- monolayer GaSe-type AlSe on a polar monolayer of CuInP2Se6, √3×√3 on 1×1 cells, rotated by 30°, the polar layer strained to fit, the polar layer's dipole away from GaSe-type AlSe, which lies on its side without the Cu: optB86b-vdW (remark: not checked against measurements) valence band offset (GaSe-type AlSe's edge minus the polar layer's) -0.047 eV, valence band edge of GaSe-type AlSe relative to the vacuum below the polar layer -5.647 eV, conduction band offset (GaSe-type AlSe's edge minus the polar layer's) 1.011 eV, conduction band edge of GaSe-type AlSe relative to the vacuum below the polar layer -3.689 eV
- monolayer ZrS2 on a polar monolayer of CuGaP2Se6, √3×√3 on 1×1 cells, rotated by 30°, the polar layer strained to fit, the polar layer's dipole away from ZrS2, which lies on its side without the Cu: optB86b-vdW (remark: not checked against measurements) valence band offset (ZrS2 VBM minus polar-layer VBM) -0.652 eV, energy of the highest ZrS2 valence state with respect to the vacuum underneath the polar layer -6.134 eV, conduction band offset ΔEc (ZrS2 minus polar layer) -0.385 eV, ZrS2 CB edge vs. vacuum below the polar layer -5.011 eV
- single HfS2 sheet placed on a single polar sheet of CuInP2Se6, √3×√3/1×1 supercell, twist angle 30°, polar layer strained to match, its polarization pointing toward HfS2, which is on its Cu side: HSE06 on r²SCAN+rVV10 geometries (remark: not checked against measurements) valence band offset (HfS2 VBM minus polar-layer VBM) -1.107 eV, energy of the highest HfS2 valence state with respect to the vacuum underneath the polar layer -7.342 eV, conduction band offset ΔEc (HfS2 minus polar layer) -1.178 eV, HfS2 CB edge vs. vacuum below the polar layer -5.246 eV
- single HfS2 sheet placed on a single polar sheet of CuBiP2S6, √3×√3/1×1 supercell, twist angle 30°, polar layer strained to match, its polarization pointing toward HfS2, which is on its Cu side: optB86b-vdW (remark: not checked against measurements) valence band offset (HfS2 VBM minus polar-layer VBM) -0.442 eV, energy of the highest HfS2 valence state with respect to the vacuum underneath the polar layer -6.761 eV, HfS2 CB edge vs. vacuum below the polar layer -5.580 eV
- monolayer H-MoTe2 on a polar monolayer of CuGaP2Se6, √3×√3 on 1×1 cells, rotated by 30°, the polar layer strained to fit, the polar layer's dipole towards H-MoTe2, which lies on its side with the Cu: r²SCAN+rVV10 (remark: not checked against measurements; the polarity is only the starting one, as the polar layer doesn't keep both) valence band offset (H-MoTe2's edge minus the polar layer's) 0.005 eV, valence band edge of H-MoTe2 relative to the vacuum below the polar layer -5.013 eV, conduction band offset (H-MoTe2's edge minus the polar layer's) 0.312 eV, conduction band edge of H-MoTe2 relative to the vacuum below the polar layer -3.818 eV